Simulation summary

According to PBEsol, ZrO2 (space group P4_2/nmc, no. 137) (tetragonal structure, in tension along [001], other stresses relaxed) (remark: past the first instability in r2SCAN) has a σ_true at 5% tensile strain of 11.2 GPa, a σ_true at 7.5% tensile strain of 14.4 GPa, a σ_true at 10% tensile strain of 16.4 GPa, a σ_true at 11.2% tensile strain of 17.3 GPa, a σ_true at 12.5% tensile strain of 17.7 GPa and a σ_true at 15% tensile strain of 18.3 GPa.
According to r2SCAN, GaN (space group P63mc) (wurtzite structure, in tension along [10-10], other stresses relaxed) has a σ_true at 15% tensile strain of 37.2 GPa, a σ_true at 17.5% tensile strain of 39.6 GPa, a σ_true at 20% tensile strain of 38.9 GPa and a σ_true at 22.5% tensile strain of 25.5 GPa.
According to RPBE, an ordered alloy with Sc on 1 of 8 Ga sites in GaAs (space group F-43m) (neutral Ga7ScAs8 cell of symmetry F-43m, in tension along [111], other stresses relaxed) has a σ_true at 15% tensile strain of 7.62 GPa.
At the RPBE level, CoSi2 (space group Fm-3m, no. 225) (fluorite phase, relaxed tensile test along [100], constant confining pressure of 8 GPa, σ and ε referenced to the hydrostatically compressed crystal) (remark: past the first instability in r2SCAN) shows a σ_true at 45% tensile strain of 40.1 GPa, a σ_true at 47.5% tensile strain of 41.0 GPa, a σ_true at 50% tensile strain of 41.8 GPa, a σ_true at 52.5% tensile strain of 42.3 GPa, a σ_true at 55% tensile strain of 42.7 GPa and a σ_true at 57.5% tensile strain of 43.0 GPa.
According to RPBE, an ordered alloy with Ti substituting for 1 of 16 Si atoms in Si (space group Fd-3m, no. 227) (Si15Ti (F-43m), uncharged cell, stretched in the [111] direction with all other strains free to relax) has a σ_true at 1% tensile strain of 1.23 GPa, a σ_true at 2.5% tensile strain of 3.06 GPa, a σ_true at 5% tensile strain of 6.02 GPa, a σ_true at 7.5% tensile strain of 8.79 GPa, a σ_true at 10% tensile strain of 11.2 GPa and a σ_true at 12.5% tensile strain of 13.3 GPa.
According to RPBE, Al (space group Fm-3m, no. 225) (under [100] uniaxial tensile stress) (remark: past the first instability in r2SCAN) has a σ_true at 20% tensile strain of 9.63 GPa, a σ_true at 22.5% tensile strain of 10.4 GPa, a σ_true at 25% tensile strain of 11.0 GPa, a σ_true at 27.5% tensile strain of 11.4 GPa, a σ_true at 30% tensile strain of 11.7 GPa and a σ_true at 32.5% tensile strain of 11.8 GPa.
According to RPBE, Cu (space group Fm-3m, no. 225) (uniaxial strain ⊥ (110), zero transverse strain) (remark: past the first instability in r2SCAN) has a σ_true at 24% tensile strain of 16.4 GPa, a σ_true at 24.8% tensile strain of 16.5 GPa, a σ_true at 25.5% tensile strain of 16.6 GPa, a σ_true at 26.2% tensile strain of 16.7 GPa, a σ_true at 27% tensile strain of 16.7 GPa and a σ_true at 27.8% tensile strain of 16.8 GPa.
According to RPBE, SiC (space group P6_3mc, no. 186) (4H, uniaxial tensile stress along [0001]) has a σ_true at 1% tensile strain of 5.01 GPa, a σ_true at 2.5% tensile strain of 12.1 GPa, a σ_true at 5% tensile strain of 22.7 GPa, a σ_true at 7.5% tensile strain of 31.4 GPa, a σ_true at 10% tensile strain of 38.0 GPa and a σ_true at 12.5% tensile strain of 42.1 GPa.
At the PBEsol level, an ordered alloy with Si substituting for 1 of 8 N atoms in AlN (space group P6_3mc, no. 186) (hexagonal wurtzite, P3m1-symmetric Al8N7Si cell with no net charge, stretched along [0001], free of lateral and shear stress) shows a σ_true at 10.8% tensile strain of 24.8 GPa, a σ_true at 11.2% tensile strain of 24.9 GPa and a σ_true at 11.6% tensile strain of 24.3 GPa.
According to RPBE, Ir (space group Fm-3m, no. 225) (relaxed [111] tensile loading at a fixed hydrostatic pressure of −2 GPa, stress and strain measured from equilibrium at that pressure) (remark: past the first instability in r2SCAN) has a σ_true at 22.5% tensile strain of 40.1 GPa.
According to RPBE, SrTiO3 (space group Pm-3m, no. 221) (cubic perovskite structure, in tension along [110], other stresses relaxed) (remark: in r2SCAN the structure is unstable, or nearly so, even before it's strained) has a σ_true at 1% tensile strain of 2.48 GPa, a σ_true at 2.5% tensile strain of 6.05 GPa, a σ_true at 5% tensile strain of 11.6 GPa, a σ_true at 7.5% tensile strain of 16.6 GPa, a σ_true at 10% tensile strain of 21.2 GPa and a σ_true at 12.5% tensile strain of 25.3 GPa.
At the r2SCAN level, Ta (space group Im-3m, no. 229) (uniaxial strain ⊥ (111), zero transverse strain) shows a σ_true at 18% tensile strain of 28.2 GPa, a σ_true at 21% tensile strain of 30.3 GPa and a σ_true at 24% tensile strain of 32.1 GPa.
At the RPBE level, LiNbO3 (space group R3c) (LiNbO3-type structure, in tension along [2-1-10], other stresses relaxed) shows a σ_true at 5.9% tensile strain of 4.94 GPa, a σ_true at 6.2% tensile strain of 4.96 GPa, a σ_true at 6.9% tensile strain of 4.77 GPa and a σ_true at 7.5% tensile strain of 4.57 GPa.
According to RPBE, MoSi2 (space group I4/mmm) (C11b structure, under a constant hydrostatic tension of 2 GPa, in tension along [100], other stresses relaxed, stress and strain counted from the hydrostatic state) (remark: past the first instability in r2SCAN) has a σ_true at 15% tensile strain of 33.2 GPa, a σ_true at 16.2% tensile strain of 33.0 GPa and a σ_true at 17.5% tensile strain of 31.3 GPa.
At the r2SCAN level, Mo (space group Im-3m, no. 229) (under [110] uniaxial tensile stress) shows a σ_true at 1% tensile strain of 2.92 GPa, a σ_true at 2.5% tensile strain of 7.35 GPa, a σ_true at 5% tensile strain of 14.2 GPa, a σ_true at 7.5% tensile strain of 20.4 GPa, a σ_true at 10% tensile strain of 25.3 GPa and a σ_true at 12.5% tensile strain of 29.2 GPa.
According to r2SCAN, TiSi2 (space group Fddd, no. 70) (C54, b < a < c, uniaxial strain ⊥ (001), transverse lattice vectors fixed) has a σ_true at 1.2% tensile strain of 5.02 GPa, a σ_true at 3% tensile strain of 11.5 GPa, a σ_true at 6% tensile strain of 19.3 GPa and a σ_true at 9% tensile strain of 25.0 GPa.
According to PBEsol, SiO2 (space group P3_121, no. 152) (α-quartz structure, uniaxial tension along [10-1-1], all other stress components relaxed) (remark: the indices depend on the axes' setting, which may be turned 180° about c from the usual one) has a σ_true at 1% tensile strain of 1.11 GPa, a σ_true at 2.5% tensile strain of 2.72 GPa, a σ_true at 3.1% tensile strain of 3.32 GPa, a σ_true at 3.8% tensile strain of 3.65 GPa, a σ_true at 4.1% tensile strain of 3.83 GPa and a σ_true at 4.4% tensile strain of 3.71 GPa.
At the PBEsol level, TiN (space group Fm-3m, no. 225) (under [100] uniaxial tensile stress) shows a σ_true at 1% tensile strain of 5.83 GPa, a σ_true at 2.5% tensile strain of 13.2 GPa, a σ_true at 5% tensile strain of 22.7 GPa and a σ_true at 7.5% tensile strain of 29.6 GPa.
At the PBEsol level, TaN (space group P-6m2) (WC-type structure, in uniaxial strain normal to (0001), lateral lattice held) (remark: past the first instability in r2SCAN) shows a σ_true at 15% tensile strain of 83.9 GPa, a σ_true at 18% tensile strain of 92.9 GPa, a σ_true at 21% tensile strain of 100.2 GPa, a σ_true at 24% tensile strain of 105.8 GPa, a σ_true at 27% tensile strain of 109.9 GPa and a σ_true at 30% tensile strain of 112.7 GPa.
At the r2SCAN level, LiTaO3 (space group R3c, no. 161) (LiNbO3-type crystal, [10-11] tensile test, cell otherwise free to relax) shows a σ_true at 12.5% tensile strain of 14.2 GPa.
According to RPBE, CdTe (space group F-43m, no. 216) (under [110] uniaxial tensile stress) has a σ_true at 15% tensile strain of 3.76 GPa, a σ_true at 17.5% tensile strain of 4.05 GPa, a σ_true at 20% tensile strain of 4.27 GPa, a σ_true at 22.5% tensile strain of 4.42 GPa, a σ_true at 25% tensile strain of 4.50 GPa and a σ_true at 27.5% tensile strain of 4.53 GPa.
According to RPBE, Nb (space group Im-3m, no. 229) (under [100] uniaxial tensile stress) has a σ_true at 1% tensile strain of 1.52 GPa, a σ_true at 2.5% tensile strain of 3.68 GPa and a σ_true at 5% tensile strain of 6.86 GPa.
At the r2SCAN level, Ge (space group Fd-3m) (under a constant hydrostatic tension of 2 GPa, in tension along [100], other stresses relaxed, stress and strain counted from the hydrostatic state) shows a σ_true at 1% tensile strain of 0.96 GPa, a σ_true at 2.5% tensile strain of 2.46 GPa, a σ_true at 5% tensile strain of 4.92 GPa, a σ_true at 7.5% tensile strain of 7.16 GPa, a σ_true at 10% tensile strain of 9.35 GPa and a σ_true at 12.5% tensile strain of 11.2 GPa.
At the PBEsol level, W (space group Im-3m, no. 229) (under [100] uniaxial tensile stress) shows a σ_true at 15% tensile strain of 29.9 GPa, a σ_true at 16.2% tensile strain of 29.4 GPa and a σ_true at 17.5% tensile strain of 28.2 GPa.
According to r2SCAN, C (space group Fd-3m, no. 227) (under [221] uniaxial tensile stress) has a σ_true at 1% tensile strain of 11.7 GPa, a σ_true at 2.5% tensile strain of 28.0 GPa, a σ_true at 5% tensile strain of 51.2 GPa, a σ_true at 7.5% tensile strain of 69.6 GPa, a σ_true at 10% tensile strain of 83.0 GPa and a σ_true at 12.5% tensile strain of 91.0 GPa.
At the PBEsol level, AlAs (space group F-43m, no. 216) (under [110] uniaxial tensile stress) shows a σ_true at 1% tensile strain of 1.06 GPa, a σ_true at 2.5% tensile strain of 2.51 GPa, a σ_true at 5% tensile strain of 4.72 GPa, a σ_true at 7.5% tensile strain of 6.67 GPa, a σ_true at 10% tensile strain of 8.38 GPa and a σ_true at 12.5% tensile strain of 9.80 GPa.
According to RPBE, CeO2 (space group Fm-3m, no. 225) (CaF2 prototype, tensile axis ∥ [110], all other σij = 0) (remark: past the first instability in r2SCAN) has a σ_true at 30% tensile strain of 12.1 GPa.
At the r2SCAN level, GaP (space group F-43m, no. 216) (under [111] uniaxial tensile stress) shows a σ_true at 15% tensile strain of 16.3 GPa and a σ_true at 17.5% tensile strain of 15.9 GPa.
According to RPBE, CoAl (space group Pm-3m, no. 221) (under [111] uniaxial tensile stress) has a σ_true at 15% tensile strain of 24.0 GPa, a σ_true at 17.5% tensile strain of 24.9 GPa, a σ_true at 20% tensile strain of 25.5 GPa, a σ_true at 22.5% tensile strain of 25.8 GPa, a σ_true at 25% tensile strain of 25.9 GPa and a σ_true at 27.5% tensile strain of 25.8 GPa.
According to r2SCAN, RuAl (space group Pm-3m, no. 221) (under [111] uniaxial tensile stress) (remark: run without spin, though a magnetic state lies lower at the highest stress; past the first instability in r2SCAN) has a σ_true at 30% tensile strain of 24.0 GPa.
At the r2SCAN level, WSi2 (space group I4/mmm) (C11b structure, under a constant hydrostatic tension of 2 GPa, in tension along [100], other stresses relaxed, stress and strain counted from the hydrostatic state) (remark: past the first instability in r2SCAN) shows a σ_true at 15% tensile strain of 39.3 GPa, a σ_true at 15.6% tensile strain of 39.4 GPa, a σ_true at 16.2% tensile strain of 39.3 GPa, a σ_true at 16.9% tensile strain of 38.8 GPa and a σ_true at 17.5% tensile strain of 37.5 GPa.
According to r2SCAN, BaTiO3 (space group P4mm, no. 99) (tetragonal perovskite structure, in tension along [110], other stresses relaxed) (remark: in r2SCAN the structure is unstable, or nearly so, even before it's strained) has a σ_true at 30% tensile strain of 47.0 GPa, a σ_true at 32.5% tensile strain of 48.5 GPa, a σ_true at 35% tensile strain of 49.6 GPa, a σ_true at 37.5% tensile strain of 50.5 GPa, a σ_true at 40% tensile strain of 51.2 GPa and a σ_true at 42.5% tensile strain of 51.5 GPa.